Computed values

r2SCAN predicts that Nb3AsP6O24 [R3] has a distance to the next valence band of 1.09 eV.

r2SCAN predicts that Ba2Y2Ge4O13 [C2/c] has a distance to the next valence band of 0.00 eV.

r2SCAN+rVV10 gives RbAgZnTe2 [Cmme] a distance to the next valence band of 0.22 eV.

r2SCAN+rVV10 predicts that C22H10N8PtS8 [P-1] has a distance to the next valence band of 0.89 eV.

r2SCAN predicts that Ba2TmNbO6 [Fm-3m] has a distance to the next valence band of 0.00 eV.

r2SCAN+rVV10 gives BaAgScTe3 [P21/m] a distance to the next valence band of 0.11 eV.

r2SCAN gives Na2UZrN4 [P2/m] a distance to the next valence band of 0.44 eV.

r2SCAN predicts that K2Ge(OH)6 [R-3] has a distance to the next valence band of 0.00 eV.